Nb substituting for Sc in ScZrSnC in P-3m1 (1 in 8) was studied in r2SCAN (remark: doubtful: the average over energy may be far from the value at the Fermi level itself, and can even change the other way), where its density of states within about 0.4 eV of the Fermi level equals 0.392 states/eV per atom. Within HSE06, the Ga_Ge defect in VWGeSi₃ in P4mm (1 in every 4 substituted) is found to have a density of states within about 0.4 eV of the Fermi level of 0.270 states/eV per atom. Within r²SCAN+SOC, a neutral In-on-Ti antisite in Ti4AgIn3 in I4/mmm (32-atom cell) is found to have a density of states within about 0.4 eV of the Fermi level of 0.909 states/eV per atom. Ta₄NbWP₆ in Imm2 was studied in r2SCAN, where its density of states within about 0.4 eV of the Fermi level equals 0.227 states/eV per atom. Within LDA, the Pt_Y× defect in Y₂PtPd₅ in Pbam (supercell of 32 atoms) is found to have a density of states within about 0.4 eV of the Fermi level of 0.676 states/eV per atom. Within HSE06, the Va_O× defect in Y₃CuO in Cmcm (supercell of 30 atoms) is found to have a density of states within about 0.4 eV of the Fermi level of 0.670 states/eV per atom. The Nb_Te× defect (site 2 of 3) in Nb₄GaTe₆Se₂ in Imm2 (supercell of 26 atoms) was studied in HLE17, where its density of states within about 0.4 eV of the Fermi level equals 0.511 states/eV per atom. The Va_Ni× defect in V₇Ni in Im3̄m (supercell of 32 atoms) was studied in HSE06, where its density of states within about 0.4 eV of the Fermi level equals 0.850 states/eV per atom. The Ga_Zn defect (site 3 of 3) in ordered Mg₀.₂₅Zn₀.₇₅Cu in P4/mmm (1 in every 12 substituted) was studied in PBEsol, where its density of states within about 0.4 eV of the Fermi level equals 0.253 states/eV per atom. Within HSE06, UAl3 in Pm-3m is found to have a density of states within about 0.4 eV of the Fermi level of 0.348 states/eV per atom and a largest spin moment on one atom of 2.367 μB. Within HSE06, the Va_Co× defect in LaCoAs₂ in I4/mmm (supercell of 32 atoms) (remark: doubtful: the run may have ended in a false, metastable or unconverged electronic or spin state) is found to have a density of states within about 0.4 eV of the Fermi level of 0.281 states/eV per atom, a spin polarisation near the Fermi level of 16.21 %, a net spin moment of the cell of 12.62 μB and a largest spin moment on one atom of 1.806 μB. The W_V defect in Hf₂VN₃ in P3̄m1 (1 in every 4 substituted) was studied in PBEsol (remark: doubtful), where its density of states within about 0.4 eV of the Fermi level equals 0.508 states/eV per atom. Within OFR2, CaZr₃N₄ in P6₃/mmc is found to have a density of states within about 0.4 eV of the Fermi level of 0.260 states/eV per atom. Within WC, Hf₂ZrNi₂Si₃ in C2/m is found to have a density of states within about 0.4 eV of the Fermi level of 0.535 states/eV per atom. The Ni_Cr defect (site 3 of 4) in TlCr₃Se₅ in P1̄ (1 in every 12 substituted) was studied in HSE12s, where its density of states within about 0.4 eV of the Fermi level equals 0.142 states/eV per atom, its spin polarisation near the Fermi level equals 70.00 %, its net spin moment of the cell equals 34 μB and its largest spin moment on one atom equals 3.243 μB. Within PBEsol, the N_O defect in Ba₂ZrRuO₆ in I4/mmm (1 in every 18 substituted) is found to have a density of states within about 0.4 eV of the Fermi level of 0.348 states/eV per atom, a spin polarisation near the Fermi level of -38.20 %, a net spin moment of the cell of 3.506 μB and a largest spin moment on one atom of 1.135 μB. Within PBEsol, the Au_Zn defect in Ag₂Zn₂Sn in P4/mbm (1 in every 12 substituted) is found to have a density of states within about 0.4 eV of the Fermi level of 0.286 states/eV per atom. A neutral Ir vacancy in Sr2CaLaIr in P4/mmm (30-atom cell) was studied in vdW-DF, where its density of states within about 0.4 eV of the Fermi level equals 0.885 states/eV per atom. The Va_Y× defect (next to 2 C and 1 N) in Y₈C₃N in R3̄m (supercell of 24 atoms) was studied in HSE06, where its density of states within about 0.4 eV of the Fermi level equals 0.518 states/eV per atom. Ta₂Mo in P3̄m1 was studied in r2SCAN, where its density of states within about 0.4 eV of the Fermi level equals 0.952 states/eV per atom. Within HSEsol, SrMg2Pd in Cmcm is found to have a density of states within about 0.4 eV of the Fermi level of 0.472 states/eV per atom. The Va_O× defect (site 3 of 3) in Pb₂HfNbO₆ in I4mm (supercell of 30 atoms) was studied in MVS, where its density of states within about 0.4 eV of the Fermi level equals 0.339 states/eV per atom. The Ge_Si defect in Au₄Si in C222₁ (1 in every 6 substituted) was studied in HSE06, where its density of states within about 0.4 eV of the Fermi level equals 0.112 states/eV per atom. Within rev-vdW-DF2, LaPt₄Zn₂Al in R3̄m is found to have a density of states within about 0.4 eV of the Fermi level of 0.431 states/eV per atom.